SrLaAgSe3 [C2/m], +0.75% biaxial strain in the (010) plane
functional: r2SCAN meta-GGA
energy relative to the unstrained cell: 0.773 meV/atom
mean in-plane stress, positive in tension: 0.625 GPa

tetragonal MnCoFe2 [P4/mmm, tetragonal], [001] axis strained uniaxially by +0.75%
functional: MACE-MPA-0 (machine-learned potential)
energy relative to the unstrained cell: 0.232 meV/atom
uniaxial stress, positive in tension: 0.836 GPa

monoclinic Ag2CuAu9 [C2/m, monoclinic], -0.75% (100) biaxial strain
functional: EAM (force field)
energy relative to the unstrained cell: 1.293 meV/atom
mean in-plane stress, positive in tension: -1.700 GPa

monoclinic C8H8BrNO2 [P21, monoclinic], +6.75% shear, axes [100] and [010]
functional: PET-OMat-S+D3(BJ) (machine-learned potential)
energy relative to the unstrained cell: 0.852 meV/atom
shear stress: 0.334 GPa